DFT results

* Sn3SiGe2 (Imm2), +2% biaxial strain in the (001) plane, other dimensions held: DFT (PBE) calculated energy gap 0.00 eV
* wurtzite AlP, on the lattice of GaP: PBE0@PBE calculated energy gap 3.35 eV [measured: unstrained AlP (F-43m): band gap = 2.52 eV]
* MoB (I4_1/amd): revTPSS calculated energy gap 0.00 eV [measured: band gap = 0 eV (α, metallic, no gap)]
* W2Se3S (Cm): rev-vdW-DF2 calculated energy gap 0.98 eV
* WS2, nanosheet: HSE06@PBE calculated energy gap 2.34 eV
* TiLaO3 (P3m1): HSEsol calculated energy gap 0.00 eV [measured: TiLaO3 (perovskite): band gap = 0.2 eV (Mott insulator)]
* AlGa2InO6 (R3), -1.2% biaxial strain in the (0001) plane: HSE06@PBE calculated energy gap 4.48 eV
* SnSiGe2 (P3m1), -1.6% biaxial strain in the (0001) plane: DFT (PBE) calculated energy gap 0.00 eV